gas-phase reaction WH2Cp2 + SiCl₄ → WHCp2Cl + SiHCl₃ | PBE0-D3(BJ)//ωB97X-D3(BJ) (remark: not checked against measurements) | ΔH‡(298 K) relative to separated reactants on the singlet surface: 138.4 kJ mol⁻¹
α-Al2O3 in R-3c, Ag on Al's site, charge +1, spin 1/2, about C1 symmetry, nucleus: O with 3 Al at 1.85 to 1.99 Å and 1 Ag at 2.12 Å, 2.12 Å from the atom with the most spin | r²SCAN on HSE06 geometries (remark: in a test radical the isotropic part was over 25% off the all-electron value) | ¹⁷O A_iso: -63.4 MHz | electron–nuclear dipolar coupling constant T for ¹⁷O (A∥ = A_iso + 2T): -39.9 MHz
baddeleyite (zirconium(IV) oxide), iron substituting for zirconium, charge -2, spin 2, about C1 symmetry, nucleus: Fe with 6 O at 2.09 to 2.34 Å, part of the defect and with the most spin | HSE (remark: transition-metal guests' couplings missed their lab check; the orbital term is left out, and may be large) | ⁵⁷Fe hyperfine principal value of smallest magnitude: -10.6 MHz | ⁵⁷Fe principal HFCC (middle of the three by magnitude): -27.3 MHz | principal ⁵⁷Fe hyperfine coupling constant of largest magnitude: -28.8 MHz | core-polarization contribution to the ⁵⁷Fe isotropic hyperfine coupling constant: -31.7 MHz
bixbyite-phase Y₂O₃ (111) surface after fluorination (3.1 × 10¹⁴ bridging F atoms/cm²), surface Y atom (bonded to 5 O and F, and to Cl of the adsorbate; 1.4 Å below the adsorbate-free surface's top heavy atom; one of 2 alike) beside reacted MoO2Cl2 (split into ClMoO2 (on O and Y) and Cl (on Y)), coverage 0.52 per nm² | HSE06 ΔSCF on r²SCAN+rVV10 geometries (remark: its lab check passed, but had no case like this; other products may be lower; less sure for a transition metal in a compound) | Y 3d5/2 core-level shift with respect to the substrate line: 0.68 eV
amorphous In-Ga oxide (In:Ga = 1:5), O atom (bonded to 3 In and 1 Ga; 3.07 Å from the defect) at an O vacancy holding two H (charge 0; as two H on metals; the missing O was bonded to 3 Ga; nearest metals Ga at 2.0 Å, Ga at 2.1 Å, Ga at 2.5 Å, Ga at 3.4 Å and In at 3.5 Å) | LAK on r²SCAN geometries (remark: such values missed their lab check; a learned potential made the glass) | ¹⁷O quadrupole coupling C_Q (eQV_zz/h): -2.66 MHz
a-InGaZnO₄ (cooling rate 270 K/ps), In atom (with a share of the trapped electrons; neighbours O at 2.10, 2.13, 2.26 and 2.47 Å; nearest metal In at 2.75 Å; 2.95 Å from the defect) at interstitial H (charge -1; as a hydroxyl; nearest metals Zn at 2.3 Å, Zn at 2.4 Å, In at 3.0 Å, Ga at 3.0 Å and In at 3.0 Å) | r²SCAN ΔSCF (remark: not checked against measurements; a learned potential made the glass; metals trap two of the electrons, and in HSE06 such forms are almost never as stable as charge +1; without the cell's charged background, about 0.2 eV higher per unit of positive charge) | XPS chemical shift ΔE_b of the In 3d level relative to its mean in the defect-free film: -0.36 eV
cubic boron nitride, nickel substituting for boron, net spin 3 μB at charge 0 and 2 μB at charge -1 | r²SCAN | generalised configuration coordinate offset ΔQ between the 0 and -1 charge states: 0.75 amu^½ Å | ΔR_max between charge states 0 and -1: 0.08 angstrom
ordinary Si-Si bond with one extra O, near the interface of Si₄O₅N₂ with Si(001), 0.1 Å into the amorphous Si4O5N2 from interface 2 | r²SCAN (remark: one site in one model; one charge is only metastable; the defect moves or rebonds away from this site; the same calculation in HSE06 missed its lab check) | (+2/0) charge transition level above the Si VBM: -0.64 eV | (+1/0) charge transition level above the Si VBM: -1.18 eV
AlN(10-10) terminated by one OH per surface Al atom and one H per surface N atom, recoil ejection of NH from the surface, kick along the outward normal to the group NH as a whole, which has 3 N-Al bonds to the surface and whose N lies 2.25 Å below the highest atom, 0.93 nm² cell at 0 K, one trajectory after a recoil of 10.84 eV | r²SCAN molecular dynamics | strongest force attracting the NH species back towards the surface: 8.00 eV/Å | outward normal displacement Δz of NH at the force maximum: 0.98 angstrom | polar ejection angle θ of NH at the moment of escape: 13 ° | E_∥ of NH as it clears the surface: 0.02 eV | internal (rotational + vibrational) kinetic energy of the ejected NH as it comes clear: 0.01 eV | E_k(slab) when the NH gets clear of the surface: 1.53 eV
wurtzite-structure ZnO containing 25 at.% sodium and 25 at.% indium relative to total cations, stress-free, one quasi-random Zn24Na12In12O48 cell, uniform polarization reversal through the layered hexagonal structure | r²SCAN+rVV10 | average displacement of the anions with respect to the cations: 0.877 angstrom | path-averaged Z* per anion: -2.05 e
amorphous In-Zn oxide (In:Zn = 1:3), O atom (bonded to 1 In and 3 Zn; 3.63 Å from the defect) at an O vacancy (charge 0; the missing O was bonded to 2 In and 1 Zn; nearest metals In at 2.0 Å, In at 2.1 Å, Zn at 2.6 Å, Zn at 2.8 Å and Zn at 3.4 Å) | r²SCAN (remark: such values missed their lab check; a learned potential made the glass; it may ionize in a larger cell; the sign means little, as η is near 1) | ¹⁷O quadrupole coupling C_Q (eQV_zz/h): 2.64 MHz | quadrupole asymmetry parameter η: 0.97
non-crystalline Ga-Zn oxide of metal composition Ga:Zn = 1:5, O atom (bonded to 1 Ga and 2 Zn; 2.92 Å from the defect) at an O vacancy holding one H (charge +1; as H on metal; the missing O was bonded to 4 Zn; nearest metals Zn at 1.6 Å, Zn at 2.0 Å, Zn at 2.1 Å, Zn at 2.9 Å and Zn at 3.5 Å) | HSE06 on r²SCAN geometries (remark: such values missed their lab check; a learned potential made the glass) | ¹⁷O quadrupole coupling C_Q (eQV_zz/h): 5.58 MHz
ZrSiO4 in I41/amd, vacancy of Zr next to interstitial H, charge -1, C1 symmetry, local vibrational mode: the 3rd highest of 3, in a phonon gap | PBEsol at r²SCAN's lattice (remark: its lab check passed, but had no case like this; may lie within the host's longitudinal optical band) | harmonic frequency ω: 702 cm^-1
ruthenium monosilicide (RuSi) in Pm-3m, No. 221, vacancy-mediated migration of germanium, on Ru's site, paired with a vacancy of Ru | r²SCAN (remark: this method missed its lab check; may not be converged with the cell's size; an upper bound) | extrinsic diffusion activation energy (fixed vacancy concentration): 2.67 eV
monoclinic hafnium(IV) oxide in P2₁/c, No. 14, tin substituting for hafnium complexed with sulfur substituting for oxygen, in its lowest form at each charge | HSE (remark: not checked against measurements) | charge-state -2 relaxation volume, Fermi level pinned to the valence band edge: 17.6 Å3 | V_rel (q = -2, E_F = CBM): 17.5 Å3 | sensitivity of the defect formation energy to biaxial tensile strain in the (001) plane, charge state -2, electron chemical potential at the VBM: -550 meV/% | strain coefficient of the formation energy for uniaxial stress along [100], tension positive, charge state q = -2, E_F = VBM: -159 meV/%
nickel disilicide (NiSi₂) in Fm-3m, No. 225, fluorine interstitial defect, under 1 bar of F2, if no compound forms | r²SCAN+rVV10 on rescaled r²SCAN geometries (remark: not checked against measurements) | log10 of the fluorine solubility (atoms per host atom) at 800 °C: -2.2
SiH(CH₃)₃* → Si(CH₃)₃* + H* on Mo(110) precovered with 10.7 F/nm², 1.12 nm² cell | harmonic transition-state theory on r²SCAN+rVV10//rev-vdW-DF2 (remark: the same calculation in rev-vdW-DF2 missed its lab check on clean surfaces' barriers; the layer has a lower arrangement that the search missed; the layer rearranges into a higher form than its reference, and a lower one may exist; any barrier to entering the layer is left out; may be too fast, as any rise to the separated fragments isn't counted) | log10(s_r) at 300 °C, with s_r the reactive sticking coefficient without blocking by the layer: 0.0
AlMo₃ in Pm-3n, No. 223, vacancy-mediated migration of silver, on Mo's site, paired with a vacancy of Mo, rich limits set by the pure elements or spontaneous vacancies, ignoring other compounds | RPBE on r²SCAN geometries (remark: the same calculation in r2SCAN missed its lab check; an upper bound; diffusion in real samples may be far faster) | activation energy of diffusion with equilibrium vacancies, Mo-rich: 5.22 eV | activation energy of diffusion with equilibrium vacancies, Al-rich: 4.91 eV
parallel bilayer of WSi2N4 in AbBcBbA AbBcBbA stacking, at +2% biaxial strain, sites lettered from the bottom, anions in capitals | HSE06-D3(BJ) on r²SCAN+rVV10 geometries (remark: not checked against measurements; sensitive to the layer spacing, which this method didn't relax) | energy referenced to the AbBcBbA BcCaCcB stacking configuration: 100.77 meV per unit cell
regular Ge-Ge bond near the GeO₂/Ge(001) interface (model 2), 0.0 Å into the Ge from interface 1, total charge +1, reaction: Ge-H-Ge → Ge-Ge + H on a nearby anion | HISS + transition-state theory with a kT/h prefactor (remark: one path at one site in one model; not checked against measurements) | log10 of the ZPE-corrected forward rate constant in s⁻¹ at 125 °C: -7.1 | log10 of the ZPE-corrected forward rate constant in s⁻¹ at 400 °C: 1.3
the reaction SiHF* → SiH* + F* on Ir(100) | optB88-vdW//rev-vdW-DF2 (remark: not checked against measurements) | reaction energy with each species adsorbed separately: 0.29 eV
glassy WO₃, reaction W-O + H2 → W-H + H-O of one molecule with one W-O bond, at one 2.02 Å bond picked as typical, with the attacked W bonded to 5 O, and the leaving O to 2 W at an angle of 170° to the bond | r²SCAN on r²SCAN+rVV10 geometries (remark: not checked against measurements; a learned potential made the glass; its cells are open ones, with large voids; the search is unsure in glasses with a metal) | E(pre-reaction complex) − E(empty glass) − E(free molecule): -0.05 eV
Mo replacing Si at a (101) twin boundary in NiSi (MnP-type), 0.99 solute atoms per nm² | r²SCAN (remark: a lower structure may exist) | shortest molybdenum-nickel distance: 2.39 angstrom | shortest molybdenum-silicon distance: 2.74 angstrom | QTAIM (Bader) atomic charge of the Mo solute: 0.81 e | grain boundary expansion relative to the clean boundary, measured along the boundary normal: 0.02 angstrom
amorphous multicomponent oxide with In, Ga and Zn cations in a mole ratio of 5:1:3, In atom (bonded to 5 O; to 6 O without the defect; 3.15 Å from the defect) at interstitial H (charge +1; as a hydroxyl; nearest metals In at 2.5 Å, In at 2.6 Å, Zn at 2.6 Å, In at 2.7 Å and Zn at 2.7 Å) | LAK on r²SCAN geometries (remark: such values missed their lab check, which had only other elements; a learned potential made the glass) | nuclear quadrupole interaction constant C_Q(¹¹⁵In): -98 MHz
non-crystalline In-Zn oxide of metal composition In:Zn = 5:1, O atom (bonded to 3 In; 3.22 Å from the defect) at an O vacancy (charge +2; the missing O was bonded to 1 In and 2 Zn; nearest metals Zn at 2.0 Å, Zn at 2.1 Å, In at 2.3 Å, Zn at 3.2 Å and In at 3.6 Å) | r²SCAN (remark: such values missed their lab check; a learned potential made the glass) | ¹⁷O quadrupole coupling C_Q (eQV_zz/h): 3.34 MHz | quadrupole asymmetry parameter η: 0.28
Nb2N in P-31m, Zn on Nb's site | r²SCAN | Bader charge on Zn: 0.22 e | magnetic moment on the Zn atom: 0 Bohr magnetons | defect relaxation volume: -0.9 Å3 | shortest zinc-nitrogen distance: 2.28 angstrom | shortest zinc-niobium distance: 2.87 angstrom
V_O with added S near the a-SiO₂/a-InGaZnO₄ interface, 0.8 Å into the amorphous InGaZnO4 from interface 1 | HISS (remark: one site in one model; a metastable level in HSE06; includes a wider rearrangement of the stack; the same calculation in HSE06 missed its lab check) | (+3/+2) charge transition level above the VBM of amorphous InGaZnO₄: 2.09 eV
α-quartz SiO2 in P3221, S on O's site next to Zr on Si's site, net spin 0 μB at charge +2 and 1 μB at charge +1, in a metastable form at charge +2 | HISS (remark: it has rearranged away from the named sites; a lower electronic state was found; one vibration describes it poorly; such values missed their lab check) | S (q = +2, from the q = +1 geometry): 55 | accepting-mode phonon energy ħΩ for charge state +2, along the +2/+1 configuration coordinate: 41 meV | S (q = +1, from the q = +2 geometry): 180 | accepting-mode phonon energy ħΩ for charge state +1, along the +2/+1 configuration coordinate: 21 meV | emission bandwidth at 0 K for electron capture by a center of charge +2: 0.79 eV
N on O's site with added H near the interface of amorphous Al2O3 on amorphous InGaZnO4, 6.5 Å into the amorphous InGaZnO4 from interface 1 | HSE (remark: one site in one model; the passivant doesn't stay bonded at the defect; this method missed its lab check) | 14N isotropic hyperfine interaction at the main spin-bearing atom, charge state +4: 20.3 MHz
Pt(111)/wz-Al₀.₆₇Sc₀.₃₃N(0001)/Pt(111) heterostructure under short-circuit conditions, 8 cation planes thick, ordered alloy with zigzag chains of the rarer cation, fcc Pt strained to fit the film, abrupt single-domain model, polarized from bottom to top, with one added N atom in the layer of cation plane 3 from the bottom, one per 55 Å², neutral cell, planes counted from the interface that the polarization points away from | r²SCAN+rVV10 (remark: not checked against measurements) | local density of states at the Fermi energy in cation plane 7: 0.011 per eV per cation | local density of states at the Fermi energy in cation plane 8: 0.017 per eV per cation
nickel monoaluminide (NiAl) in Pm-3m, No. 221, cadmium substituting for nickel, rich limits set by the pure elements or spontaneous vacancies, ignoring other compounds | optB86b-vdW on r²SCAN geometries (remark: not checked against measurements) | solution energy of Cd under Ni-rich conditions, relative to bulk Cd: 2.65 eV | solution energy of Cd under Al-rich conditions, relative to bulk Cd: 1.59 eV
Ti substituting for Cu at the coincidence interface of Al-terminated θ-CuAl2(001) with Ti(0001), one solute atom per 1.08 nm², matched at 3:15 surface cells, rotated by 15°, Ti strained by 0.1% and -3.6% | RPBE (remark: the same calculation in r2SCAN missed its lab check; an idealized interface, with no sites tried inside the Ti; the partner has distorted; the interface was relaxed in a higher electronic state; may depend strongly on the coverage; the conductor would break within itself first; the fracture surfaces are metastable) | solute-induced change in the work of separation per solute atom in the Rice-Wang model, solute on the CuAl₂ side after fracture (negative = embrittling): 0.80 eV